How well do first-principles methods describe NpMn2Si2 (I4/mmm)?

Lattice constant a
- calculated, GGA-PBEsol: 3.794 Å
- expt.: 3.895 Å (ThCr2Si2 type)

Lattice constant c
- calculated, GGA-PBEsol: 10.3 Å
- expt.: 9.538 Å (ThCr2Si2 type)